Calculated properties

r²SCAN gives the Ru/Si (110) interface a γ_int of -0.03 J m⁻².
r²SCAN predicts that NiB on diamond(001) has a γ_int of 3.75 J m⁻².
r²SCAN predicts that the Zr3In/ZnTe (110) interface has a γ_int of -0.28 J m⁻².
r²SCAN predicts that the TiSi/Si (001) interface, with Li segregated at the interface has a γ_int of 1.37 J m⁻².
r²SCAN predicts that the Eu/6H-SiC (0001) interface has a γ_int of 0.82 J m⁻².
r²SCAN gives the CuAl/SiGe (110) interface a γ_int of 1.20 J m⁻².
r²SCAN predicts that the Ti5Ge3/H-terminated diamond (001) interface has a γ_int of 2.03 J m⁻².
r²SCAN predicts that BeCu on AlGaN2(0001) has a γ_int of 0.12 J m⁻².